Computed values

* pristine surface of amorphous InGaZnO₄, Zn atom (bonded to 2 C, and to O and Zn of the surface) of intact adsorbed ZnMe2, adsorbed at a surface density of 0.86 × 10¹⁴ per cm²: r²SCAN ΔSCF on r²SCAN+rVV10 geometries (remark: its lab check passed, but had no case like this; one small patch, and a learned potential made the glass; at best metastable, as a reacted form is lower) core-level Zn 2p3/2 binding-energy shift (relative to the substrate's own line) 0.89 eV, initial-state part of the Zn 2p3/2 shift (relative to the substrate's own line) 1.06 eV, final-state (screening) part of the Zn 2p3/2 shift (relative to the substrate's own line) -0.17 eV
* bare wurtzite ZnO(10-10), surface Zn atom (bonded to 2 O, and to 2 Cl of the adsorbate; 0.2 Å above the adsorbate-free surface's top heavy atom) beside the adsorbed product of the step MoO2Cl* → MoO2* + Cl* (earlier: MoO2Cl2 dissociates at its bond to Cl), coverage 0.75 per nm²: PBEsol ΔSCF on r²SCAN+rVV10 geometries (remark: its lab check passed, but had no case like this; the product may have lower forms) core-level Zn 2p3/2 binding-energy shift (relative to the substrate's own line) 0.98 eV